Calculated properties

Calculations on a HfNI/MoSSe van der Waals heterostructure with r2SCAN+rVV10 with HSE06 band edges yield an electron barrier from the lower sheet into the upper of -0.227 eV. Calculations on a Ca(OH)2/PtSe2 van der Waals heterostructure with r2SCAN+rVV10 with HSE06 band edges yield an electron barrier from the lower sheet into the upper of 3.03 eV.